Calculated properties

When holes in zirconium tungsten oxide (ZrW<sub>2</sub>O<sub>8</sub>) (P2<sub>1</sub>3, #198) is calculated with r2SCAN with spin–orbit coupling (remark: The holes are so heavy that they may hop rather than move in bands, which the calculation assumes), the Seebeck coefficient at 600 K (doping 1e+18 per cm³) is 799 μV/K, the Seebeck coefficient at 600 K (doping 1e+19 per cm³) is 600 μV/K, the Seebeck coefficient at 600 K (doping 1e+20 per cm³) is 402 μV/K and the Seebeck coefficient at 600 K (doping 1e+21 per cm³) is 200 μV/K.
When negative charge carriers (e⁻) in TaBaSbO<sub>6</sub> (P-31c, #163) is calculated with HSE06 with spin–orbit coupling, the Seebeck coefficient at 600 K (doping 1e+18 per cm³) is -623 μV/K, the Seebeck coefficient at 600 K (doping 1e+19 per cm³) is -425 μV/K, the Seebeck coefficient at 600 K (doping 1e+20 per cm³) is -228 μV/K and the Seebeck coefficient at 600 K (doping 1e+21 per cm³) is -54 μV/K.
We ran r2SCAN with spin–orbit coupling on negative charge carriers (e⁻) in Ag<sub>2</sub>SiTe<sub>2</sub>Se (Cmc2<sub>1</sub>, #36) (remark: The undoped crystal's own electrons and holes change the coefficient by 10 μV/K or more up to 10¹⁸ per cm³ at 900 K, and the second set's often at heavier doping and lower temperature too. Those values hang on the gap, and on giving electrons and holes the same relaxation time. r2SCAN usually makes a gap too narrow. HSE06 gives these bands a gap of 1.03 eV) and found that its Seebeck coefficient at 600 K (doping 1e+18 per cm³) is -388 μV/K, its Seebeck coefficient at 600 K (doping 1e+19 per cm³) is -217 μV/K, its Seebeck coefficient at 600 K (doping 1e+20 per cm³) is -137 μV/K and its Seebeck coefficient at 600 K (doping 1e+21 per cm³) is -78 μV/K.
When electron carriers in C4H5AgN4S2 (#2) is calculated with r2SCAN with spin–orbit coupling, the Seebeck coefficient at 600 K (doping 1e+18 per cm³) is -720 μV/K, the Seebeck coefficient at 600 K (doping 1e+19 per cm³) is -521 μV/K, the Seebeck coefficient at 600 K (doping 1e+20 per cm³) is -322 μV/K and the Seebeck coefficient at 600 K (doping 1e+21 per cm³) is -117 μV/K.
We ran r2SCAN with spin–orbit coupling on holes in Ga2Se2S (Cc) and found that its Seebeck coefficient at 600 K (doping 1e+18 per cm³) is 657 μV/K, its Seebeck coefficient at 600 K (doping 1e+19 per cm³) is 460 μV/K, its Seebeck coefficient at 600 K (doping 1e+20 per cm³) is 268 μV/K and its Seebeck coefficient at 600 K (doping 1e+21 per cm³) is 110 μV/K.
When holes in β-CrHgO<sub>4</sub> is calculated with r2SCAN with spin–orbit coupling, the Seebeck coefficient at 600 K (doping 1e+18 per cm³) is 734 μV/K, the Seebeck coefficient at 600 K (doping 1e+19 per cm³) is 536 μV/K, the Seebeck coefficient at 600 K (doping 1e+20 per cm³) is 344 μV/K and the Seebeck coefficient at 600 K (doping 1e+21 per cm³) is 177 μV/K.
When holes in BiGeTe<sub>3</sub> (C2/m, #12) is calculated with HSE06 with spin–orbit coupling, the Seebeck coefficient at 600 K (doping 1e+18 per cm³) is -31 μV/K, the Seebeck coefficient at 600 K (doping 1e+19 per cm³) is -22 μV/K, the Seebeck coefficient at 600 K (doping 1e+20 per cm³) is 56 μV/K and the Seebeck coefficient at 600 K (doping 1e+21 per cm³) is 64 μV/K.
We ran r2SCAN with spin–orbit coupling on holes in gold phosphide (AuP) (Imma, #74) (remark: The undoped crystal's own electrons and holes change the coefficient by 10 μV/K or more up to 10¹⁸ per cm³ at 600 K and up to 10¹⁹ at 900 K, and the second set's often at heavier doping and lower temperature too. Those values hang on the gap, and on giving electrons and holes the same relaxation time. r2SCAN usually makes a gap too narrow. HSE06 gives these bands a gap of 1.19 eV) and found that its Seebeck coefficient at 600 K (doping 1e+18 per cm³) is 717 μV/K, its Seebeck coefficient at 600 K (doping 1e+19 per cm³) is 530 μV/K, its Seebeck coefficient at 600 K (doping 1e+20 per cm³) is 332 μV/K and its Seebeck coefficient at 600 K (doping 1e+21 per cm³) is 138 μV/K.